Calculated properties

An Al_Ge center (site 1 of 3) in orthorhombic ordered SrSi₀.₂₅Ge₀.₇₅ (Pmm2) (sublattice concentration 1/12) was studied in rev-vdW-DF2 (remark: doubtful: it includes the strain energy of another functional's geometry), where its substitution energy equals 0.7 eV.

Cl substituting for F in LaSF (P-6m2) (1 in 18) was studied in r2SCAN meta-GGA, where its substitution energy equals 4.0 eV.

Within HSE06 hybrid DFT, P substituting for Sb (site 3 of 3) in In2AsSb (Pm) (1 in 6) (remark: doubtful: it includes the strain energy of another functional's geometry) is found to have a substitution energy of -0.2 eV.

Ba substituting for Cs in CsKPdH4 (I-4m2) (1 in 4) was studied in r²SCAN+D3(BJ), where its substitution energy equals -0.8 eV.

Br substituting for Te (site 3 of 3) in Mg4Zn4S5Te3 (P3m1) (1 in 9) was studied in MACE-MPA-0+D3(BJ) (machine-learned potential), where its substitution energy equals -1.7 eV.

Within GGA-PBEsol, Fe substituting for Mn (site 2 of 2) in MnBi2S4 (P-1) (1 in 4) (remark: not the ground state; doubtful: it relaxed to a cell whose proportions differ from the given one's by over 8%) is found to have a substitution energy of 1.0 eV.

Within r2SCAN meta-GGA, a Mn_Pt center in orthorhombic HfPtSi (Pnma) (sublattice concentration 1/8) is found to have a substitution energy of 1.3 eV.

Within r2SCAN meta-GGA, Zn substituting for As in Cu3AsS4 (P-43m) (1 in 8) is found to have a substitution energy of -1.3 eV.

Within GGA-PBEsol, a C_S center in monoclinic Sc₄NS (C2/m) (sublattice concentration 1/6) is found to have a substitution energy of 2.4 eV.

Within r2SCAN meta-GGA, a Bi_Ti center in anti-CdI2-type dititanium oxide (P3̄m1) (sublattice concentration 1/18) is found to have a substitution energy of 3.9 eV.

Within r2SCAN meta-GGA, Pt substituting for Rh in RhNi3Al4 (P4/mmm) (1 in 4) is found to have a substitution energy of 0.3 eV.

Al substituting for Cd (site 2 of 3) in Cd3Zn2S3Te2 (Cm) (1 in 9) was studied in r²SCAN-L (remark: doubtful: it includes the strain energy of another functional's geometry), where its substitution energy equals 0.6 eV.